{"compound": "wurtzite-phase Al0.67Sc0.33N(0001) layer between two copper (111) contacts held at the same potential", "system": "8 cation planes thick, ordered alloy with zigzag chains of the rarer cation, fcc Cu strained to fit the film, abrupt single-domain model", "method": "PBEsol on r2SCAN+rVV10 geometries", "remark": "the same calculation in HSE06 missed its lab check", "electron barrier (interface that the polarization points away from) [eV]": 1.37, "electron barrier (interface that the polarization points toward) [eV]": 1.11, "hole barrier (interface that the polarization points away from) [eV]": 1.38, "hole barrier (interface that the polarization points toward) [eV]": 1.64}
{"compound": "wurtzite-phase Al0.67Sc0.33N(0001) layer between two aluminum (111) contacts held at the same potential", "system": "10 cation planes thick, ordered alloy with zigzag chains of the rarer cation, fcc Al strained to fit the film, abrupt single-domain model", "method": "r2SCAN+rVV10", "remark": "the same calculation in HSE06 missed its lab check; an electrode reconstructed", "electron barrier (interface that the polarization points away from) [eV]": 0.95, "electron barrier (interface that the polarization points toward) [eV]": 1.12, "hole barrier (interface that the polarization points away from) [eV]": 2.39, "hole barrier (interface that the polarization points toward) [eV]": 2.22}
{"compound": "a shorted capacitor of polar (Pca21) Hf0.5Zr0.5O2 (001) between Si-ended CoSi2(001) electrodes", "system": "12 cation planes thick, ordered alloy, fluorite-type CoSi2 strained to fit the film, abrupt single-domain model, polarization counted from cubic fluorite", "method": "RPBE on r2SCAN+rVV10 geometries", "remark": "the same calculation in HSE06 missed its lab check; the electrode is strained by up to 5.1%", "electron barrier (interface that the polarization points away from) [eV]": 1.37, "electron barrier (interface that the polarization points toward) [eV]": 1.35, "hole barrier (interface that the polarization points away from) [eV]": 2.76, "hole barrier (interface that the polarization points toward) [eV]": 2.78}
{"compound": "short-circuited IrAl/BaTiO3/IrAl (001) heterostructure with Ir-terminated IrAl and with BaTiO3 in the tetragonal P4mm phase", "system": "16 cation planes thick, ending in TiO2 below and BaO above, CsCl-type IrAl strained to fit the film, abrupt single-domain model, polarized away from the top interface", "method": "PBEsol with a finer k-mesh on r2SCAN+rVV10 geometries", "remark": "the same calculation in HSE06 missed its lab check; the electrode is strained by up to 6.2%; carriers spilled into the film in r2SCAN+rVV10, so barriers and fields reflect a pinned band edge, not the interface", "electron barrier (interface that the polarization points away from) [eV]": -0.17, "electron barrier (interface that the polarization points toward) [eV]": -0.09, "hole barrier (interface that the polarization points away from) [eV]": 1.99, "hole barrier (interface that the polarization points toward) [eV]": 1.91}
{"compound": "wurtzite-phase AlN(0001) layer between two palladium (110) contacts held at the same potential", "system": "8 cation planes thick, fcc Pd strained to fit the film, abrupt single-domain model", "method": "HSE06 band edges on the r2SCAN+rVV10 line-up", "remark": "this method missed its lab check", "electron barrier (interface that the polarization points away from) [eV]": 3.90, "electron barrier (interface that the polarization points toward) [eV]": 3.04, "hole barrier (interface that the polarization points away from) [eV]": 1.74, "hole barrier (interface that the polarization points toward) [eV]": 2.60}
{"compound": "W/o-HfO2/W stack in short circuit ((001)-oriented Pca2_1 film, (110)-oriented metal)", "system": "8 cation planes thick, bcc W strained to fit the film, abrupt single-domain model, polarization counted from cubic fluorite", "method": "HSE06 band edges on the r2SCAN+rVV10 line-up", "remark": "this method missed its lab check", "electron barrier (interface that the polarization points away from) [eV]": 2.38, "electron barrier (interface that the polarization points toward) [eV]": 2.66, "hole barrier (interface that the polarization points away from) [eV]": 3.79, "hole barrier (interface that the polarization points toward) [eV]": 3.50}
{"compound": "shorted KNbO3-based FeCAP (P4mm phase, (001) orientation) with Al(001) electrodes", "system": "17 cation planes thick, ending in KO, fcc Al strained to fit the film, abrupt single-domain model", "method": "RPBE on r2SCAN+rVV10 geometries", "remark": "the same calculation in HSE06 missed its lab check; an electrode reconstructed; sensitive to the k-mesh; carriers spilled into the film in r2SCAN+rVV10, so barriers and fields reflect a pinned band edge, not the interface", "electron barrier (interface that the polarization points away from) [eV]": -0.19, "electron barrier (interface that the polarization points toward) [eV]": -0.44, "hole barrier (interface that the polarization points away from) [eV]": 1.82, "hole barrier (interface that the polarization points toward) [eV]": 2.07}
{"compound": "thin-film AlN(0001) capacitor (wurtzite phase, VO2-terminated SrVO3(001) electrodes, short-circuited)", "system": "8 cation planes thick, cubic perovskite SrVO3 strained to fit the film, abrupt single-domain model", "method": "RPBE on r2SCAN+rVV10 geometries", "remark": "the same calculation in HSE06 missed its lab check; an electrode reconstructed; sensitive to spin", "electron barrier (interface that the polarization points away from) [eV]": 3.04, "electron barrier (interface that the polarization points toward) [eV]": 1.48, "hole barrier (interface that the polarization points away from) [eV]": 1.25, "hole barrier (interface that the polarization points toward) [eV]": 2.82}
{"compound": "MoN/o-ZrO2/MoN stack in short circuit ((001)-oriented Pca2_1 film, N-terminated (0001) electrodes)", "system": "8 cation planes thick, NiAs-type MoN strained to fit the film, abrupt single-domain model, polarization counted from cubic fluorite", "method": "LDA on r2SCAN+rVV10 geometries", "remark": "the same calculation in HSE06 missed its lab check; the electrode is strained by up to 7.6%; an electrode reconstructed", "electron barrier (interface that the polarization points away from) [eV]": 1.39, "electron barrier (interface that the polarization points toward) [eV]": 2.74, "hole barrier (interface that the polarization points away from) [eV]": 2.43, "hole barrier (interface that the polarization points toward) [eV]": 1.08}
{"compound": "a shorted capacitor of polar (Pca21) ZrO2 (001) between SrO-ended SrVO3(001) electrodes", "system": "8 cation planes thick, cubic perovskite SrVO3 strained to fit the film, abrupt single-domain model, polarization counted from cubic fluorite", "method": "spin-polarized r2SCAN+rVV10 on geometries relaxed without spin", "remark": "the same calculation in HSE06 missed its lab check; the electrode is strained by up to 6.3%; sensitive to spin", "electron barrier (interface that the polarization points away from) [eV]": 1.80, "electron barrier (interface that the polarization points toward) [eV]": 2.08, "hole barrier (interface that the polarization points away from) [eV]": 2.60, "hole barrier (interface that the polarization points toward) [eV]": 2.32}
{"compound": "a shorted capacitor of tetragonal (P4mm) PbTiO3 (001) between RuO2-ended SrRuO3(001) electrodes", "system": "13 cation planes thick, ending in PbO, cubic perovskite SrRuO3 strained to fit the film, abrupt single-domain model", "method": "LDA on r2SCAN+rVV10 geometries", "remark": "the same calculation in HSE06 missed its lab check; a band edge is near the Fermi level in r2SCAN+rVV10, so carriers may spill into the film", "electron barrier (interface that the polarization points away from) [eV]": 0.87, "electron barrier (interface that the polarization points toward) [eV]": -0.08, "hole barrier (interface that the polarization points away from) [eV]": 0.68, "hole barrier (interface that the polarization points toward) [eV]": 1.64}
{"compound": "wurtzite-phase AlN(0001) layer between two tungsten (110) contacts held at the same potential", "system": "10 cation planes thick, bcc W strained to fit the film, abrupt single-domain model", "method": "PBEsol with a finer k-mesh on r2SCAN+rVV10 geometries", "remark": "the same calculation in HSE06 missed its lab check", "electron barrier (interface that the polarization points away from) [eV]": 1.72, "electron barrier (interface that the polarization points toward) [eV]": 2.47, "hole barrier (interface that the polarization points away from) [eV]": 2.52, "hole barrier (interface that the polarization points toward) [eV]": 1.77}
{"compound": "short-circuited RuO2(101)/GaN(0001)/RuO2(101) capacitor with a wurtzite film and O-terminated electrodes", "system": "8 cation planes thick, rutile RuO2 strained to fit the film, single domain", "method": "HSE06 band edges on the r2SCAN+rVV10 line-up", "remark": "this method missed its lab check; the electrode is strained by up to 5.2%; an electrode reconstructed; an interface reacted; in GaN, electron barriers came out too high and hole barriers too low", "electron barrier (interface that the polarization points away from) [eV]": 2.06, "electron barrier (interface that the polarization points toward) [eV]": 1.26, "hole barrier (interface that the polarization points away from) [eV]": 1.22, "hole barrier (interface that the polarization points toward) [eV]": 2.02}
{"compound": "short-circuited capacitor of tetragonal P4mm BaTiO3(001) with TiN(001) electrodes", "system": "16 cation planes thick, ending in TiO2 below and BaO above, rock-salt TiN strained to fit the film, abrupt single-domain model, polarized away from the top interface", "method": "RPBE on r2SCAN+rVV10 geometries", "remark": "the same calculation in HSE06 missed its lab check; the electrode is strained by up to 6.1%; carriers spilled into the film in r2SCAN+rVV10, so barriers and fields reflect a pinned band edge, not the interface; rough, as the potential in the film isn't linear", "electron barrier (interface that the polarization points away from) [eV]": -0.50, "electron barrier (interface that the polarization points toward) [eV]": -0.08, "hole barrier (interface that the polarization points away from) [eV]": 2.41, "hole barrier (interface that the polarization points toward) [eV]": 1.99}
{"compound": "wurtzite Al0.67Sc0.33N(0001) capacitor with B-terminated ZrB2(0001) electrodes under short-circuit boundary conditions", "system": "8 cation planes thick, ordered alloy with zigzag chains of the rarer cation, AlB2-type ZrB2 strained to fit the film, abrupt single-domain model", "method": "PBEsol in Quantum ESPRESSO on r2SCAN+rVV10 geometries", "remark": "the same calculation in HSE06 missed its lab check", "electron barrier (interface that the polarization points away from) [eV]": 1.00, "electron barrier (interface that the polarization points toward) [eV]": 2.03, "hole barrier (interface that the polarization points away from) [eV]": 2.03, "hole barrier (interface that the polarization points toward) [eV]": 1.00}
{"compound": "a shorted capacitor of tetragonal (P4mm) PbTiO3 (001) between Pt(001) electrodes", "system": "17 cation planes thick, ending in TiO2, fcc Pt strained to fit the film, abrupt single-domain model, with Sn in place of all the outermost cations at its top interface, polarized toward the top interface", "method": "RPBE on r2SCAN+rVV10 geometries", "remark": "the same calculation in HSE06 missed its lab check; carriers spilled into the film in r2SCAN+rVV10, so barriers and fields reflect a pinned band edge, not the interface", "electron barrier (interface that the polarization points away from) [eV]": 1.07, "electron barrier (interface that the polarization points toward) [eV]": 2.21, "hole barrier (interface that the polarization points away from) [eV]": 0.76, "hole barrier (interface that the polarization points toward) [eV]": -0.38}
{"compound": "Ru/o-Hf0.5Zr0.5O2/Ru stack in short circuit ((111)-oriented Pca2_1 film, (0001)-oriented metal)", "system": "6 cation planes thick, ordered alloy, hcp Ru strained to fit the film, abrupt single-domain model, polarization counted from cubic fluorite, with 1/2 F added for each outermost cation at its top interface, polarized away from the top interface", "method": "HSE06 band edges on the r2SCAN+rVV10 line-up", "remark": "this method missed its lab check", "electron barrier (interface that the polarization points away from) [eV]": 2.18, "electron barrier (interface that the polarization points toward) [eV]": 2.48, "hole barrier (interface that the polarization points away from) [eV]": 3.58, "hole barrier (interface that the polarization points toward) [eV]": 3.29}
{"compound": "a shorted capacitor of polar (Pca21) Hf0.5Zr0.5O2 (001) between Ti-ended TiN(111) electrodes", "system": "8 cation planes thick, ordered alloy, rock-salt TiN strained to fit the film, abrupt single-domain model, polarization counted from cubic fluorite, with 1/6 O added for each outermost cation at its top interface, polarized toward the top interface", "method": "r2SCAN+rVV10", "remark": "the same calculation in HSE06 missed its lab check; sensitive to spin", "electron barrier (interface that the polarization points away from) [eV]": 0.87, "electron barrier (interface that the polarization points toward) [eV]": 0.85, "hole barrier (interface that the polarization points away from) [eV]": 3.72, "hole barrier (interface that the polarization points toward) [eV]": 3.75}
{"compound": "a shorted capacitor of wurtzite Ga0.67Sc0.33N (0001) between N-ended WN(0001) electrodes", "system": "8 cation planes thick, ordered alloy with zigzag chains of the rarer cation, NiAs-type WN strained to fit the film, abrupt single-domain model", "method": "PBEsol on r2SCAN+rVV10 geometries", "remark": "the same calculation in HSE06 missed its lab check; an electrode reconstructed", "electron barrier (interface that the polarization points away from) [eV]": 2.55, "electron barrier (interface that the polarization points toward) [eV]": 2.11, "hole barrier (interface that the polarization points away from) [eV]": 0.45, "hole barrier (interface that the polarization points toward) [eV]": 0.90}
{"compound": "slab of Pca2_1 HfO2(111) in contact on both sides with the (111) surface of short-circuited platinum electrodes", "system": "6 cation planes thick, fcc Pt strained to fit the film, abrupt single-domain model, polarization counted from cubic fluorite", "method": "PBEsol with a finer k-mesh on r2SCAN+rVV10 geometries", "remark": "the same calculation in HSE06 missed its lab check; an electrode reconstructed", "electron barrier (interface that the polarization points away from) [eV]": 2.37, "electron barrier (interface that the polarization points toward) [eV]": 2.48, "hole barrier (interface that the polarization points away from) [eV]": 2.01, "hole barrier (interface that the polarization points toward) [eV]": 1.89}
{"compound": "a shorted capacitor of polar (Pca21) Hf0.5Zr0.5O2 (001) between Mo(110) electrodes", "system": "8 cation planes thick, ordered alloy, bcc Mo strained to fit the film, abrupt single-domain model, polarization counted from cubic fluorite, with Y in place of all the outermost cations and 1/2 O removed for each outermost cation at its top interface, polarized away from the top interface", "method": "r2SCAN+rVV10", "remark": "the same calculation in HSE06 missed its lab check", "electron barrier (interface that the polarization points away from) [eV]": 3.06, "electron barrier (interface that the polarization points toward) [eV]": 1.35, "hole barrier (interface that the polarization points away from) [eV]": 1.52, "hole barrier (interface that the polarization points toward) [eV]": 3.23}
{"compound": "t-ZrO2(100) (space group P42/nmc) between Si-terminated CoSi2(001) electrodes in short circuit", "system": "8 cation planes thick, clamped to the polar phase's lattice, pseudocubic indices, fourfold axis in the plane along the polar phase's long axis, fluorite-type CoSi2 strained to fit the film, abrupt single-domain model", "method": "PBEsol with a finer k-mesh on r2SCAN+rVV10 geometries", "remark": "the same calculation in HSE06 missed its lab check; the film's middle turned polar", "electron barrier (mean of both interfaces) [eV]": 1.25, "hole barrier (mean of both interfaces) [eV]": 2.58}
{"compound": "a shorted capacitor of polar (Pca21) Hf0.5Zr0.5O2 (001) between W(110) electrodes", "system": "8 cation planes thick, ordered alloy, bcc W strained to fit the film, abrupt single-domain model, polarization counted from cubic fluorite, with 1/6 O removed for each outermost cation at its top interface, polarized away from the top interface", "method": "RPBE on r2SCAN+rVV10 geometries", "remark": "the same calculation in HSE06 missed its lab check", "electron barrier (interface that the polarization points away from) [eV]": 1.39, "electron barrier (interface that the polarization points toward) [eV]": 1.69, "hole barrier (interface that the polarization points away from) [eV]": 2.77, "hole barrier (interface that the polarization points toward) [eV]": 2.47}
{"compound": "(0001)-oriented wurtzite-type Al0.75Sc0.25N between Co(0001) electrodes at zero bias", "system": "8 cation planes thick, ordered alloy with zigzag chains of the rarer cation, hcp Co strained to fit the film, abrupt single-domain model", "method": "r2SCAN+rVV10", "remark": "the same calculation in HSE06 missed its lab check; an electrode reconstructed", "electron barrier (interface that the polarization points away from) [eV]": 1.98, "electron barrier (interface that the polarization points toward) [eV]": 2.33, "hole barrier (interface that the polarization points away from) [eV]": 2.16, "hole barrier (interface that the polarization points toward) [eV]": 1.82}
{"compound": "short-circuited capacitor of tetragonal P4mm KNbO3(001) with VN(001) electrodes", "system": "17 cation planes thick, ending in NbO2, rock-salt VN strained to fit the film, abrupt single-domain model", "method": "RPBE on r2SCAN+rVV10 geometries", "remark": "the same calculation in HSE06 missed its lab check; sensitive to the k-mesh; carriers spilled into the film in r2SCAN+rVV10, so barriers and fields reflect a pinned band edge, not the interface", "electron barrier (interface that the polarization points away from) [eV]": -0.35, "electron barrier (interface that the polarization points toward) [eV]": -0.38, "hole barrier (interface that the polarization points away from) [eV]": 1.99, "hole barrier (interface that the polarization points toward) [eV]": 2.02}
{"compound": "short-circuited RuAl/PbTiO3/RuAl (001) heterostructure with Ru-terminated RuAl and with PbTiO3 in the tetragonal P4mm phase", "system": "17 cation planes thick, ending in PbO, CsCl-type RuAl strained to fit the film, abrupt single-domain model", "method": "TASK on r2SCAN+rVV10 geometries", "remark": "the same calculation in HSE06 missed its lab check; the electrode is strained by up to 8.0%", "electron barrier (interface that the polarization points away from) [eV]": 0.51, "electron barrier (interface that the polarization points toward) [eV]": 0.69, "hole barrier (interface that the polarization points away from) [eV]": 2.06, "hole barrier (interface that the polarization points toward) [eV]": 1.87}
{"compound": "slab of Pca2_1 Hf0.5Zr0.5O2(001) in contact on both sides with the (001) surface of short-circuited tantalum electrodes", "system": "8 cation planes thick, ordered alloy, bcc Ta strained to fit the film, abrupt single-domain model, polarization counted from cubic fluorite", "method": "r2SCAN+rVV10", "remark": "the same calculation in HSE06 missed its lab check", "electron barrier (interface that the polarization points away from) [eV]": 1.37, "electron barrier (interface that the polarization points toward) [eV]": 1.02, "hole barrier (interface that the polarization points away from) [eV]": 3.23, "hole barrier (interface that the polarization points toward) [eV]": 3.58}
{"compound": "a shorted capacitor of polar (Pca21) HfO2 (001) between Ta-ended TaC(111) electrodes", "system": "8 cation planes thick, rock-salt TaC strained to fit the film, abrupt single-domain model, polarization counted from cubic fluorite", "method": "PBEsol with a finer k-mesh on r2SCAN+rVV10 geometries", "remark": "the same calculation in HSE06 missed its lab check", "electron barrier (interface that the polarization points away from) [eV]": 1.17, "electron barrier (interface that the polarization points toward) [eV]": 1.73, "hole barrier (interface that the polarization points away from) [eV]": 3.25, "hole barrier (interface that the polarization points toward) [eV]": 2.69}
{"compound": "shorted KNbO3-based FeCAP (P4mm phase, (001) orientation) with Pd(001) electrodes", "system": "16 cation planes thick, ending in NbO2 below and KO above, fcc Pd strained to fit the film, abrupt single-domain model, polarized toward the top interface, reached by spontaneous reversal from the opposite polarity", "method": "r2SCAN+rVV10", "remark": "the same calculation in HSE06 missed its lab check; carriers spilled into the film in r2SCAN+rVV10, so barriers and fields reflect a pinned band edge, not the interface", "electron barrier (interface that the polarization points away from) [eV]": 0.00, "electron barrier (interface that the polarization points toward) [eV]": 0.49, "hole barrier (interface that the polarization points away from) [eV]": 1.99, "hole barrier (interface that the polarization points toward) [eV]": 1.50}
{"compound": "short-circuited RuO2(100)/AlN(0001)/RuO2(100) capacitor with a wurtzite film and O-terminated electrodes", "system": "8 cation planes thick, rutile RuO2 strained to fit the film, single domain", "method": "RPBE on r2SCAN+rVV10 geometries", "remark": "the same calculation in HSE06 missed its lab check; an electrode reconstructed; an interface reacted", "electron barrier (interface that the polarization points away from) [eV]": 3.26, "electron barrier (interface that the polarization points toward) [eV]": 1.88, "hole barrier (interface that the polarization points away from) [eV]": 1.04, "hole barrier (interface that the polarization points toward) [eV]": 2.42}
{"compound": "a shorted capacitor of tetragonal (P4mm) BaTiO3 (001) between SrO-ended SrRuO3(001) electrodes", "system": "17 cation planes thick, ending in TiO2, cubic perovskite SrRuO3 strained to fit the film, abrupt single-domain model, with Al in place of all the outermost cations at its top interface, polarized toward the top interface, reached by spontaneous reversal from the opposite polarity", "method": "PBEsol with a finer k-mesh on r2SCAN+rVV10 geometries", "remark": "the same calculation in HSE06 missed its lab check; sensitive to spin", "electron barrier (interface that the polarization points away from) [eV]": 1.03, "electron barrier (interface that the polarization points toward) [eV]": 0.98, "hole barrier (interface that the polarization points away from) [eV]": 0.79, "hole barrier (interface that the polarization points toward) [eV]": 0.84}
{"compound": "shorted BaTiO3-based FeCAP (P4mm phase, (001) orientation) with Pd(001) electrodes", "system": "16 cation planes thick, ending in TiO2 below and BaO above, fcc Pd strained to fit the film, abrupt single-domain model, polarized toward the top interface, reached by spontaneous reversal from the opposite polarity", "method": "spin-polarized r2SCAN+rVV10 on geometries relaxed without spin", "remark": "the same calculation in HSE06 missed its lab check", "electron barrier (interface that the polarization points away from) [eV]": 0.61, "electron barrier (interface that the polarization points toward) [eV]": 0.71, "hole barrier (interface that the polarization points away from) [eV]": 1.62, "hole barrier (interface that the polarization points toward) [eV]": 1.52}